Computed values

We ran r²SCAN+rVV10 on initially bare m-ZrO₂(-111) after adsorption of 6.8 HBr/nm² (1.33 nm² supercell) (remark: a rebuilt layer, which a real surface needn't reach) and found that its valence band edge of the top half of the slab, referenced to the vacuum level is -7.25 eV and its E_LUMO − E_vac for the upper half of the slab is -4.57 eV.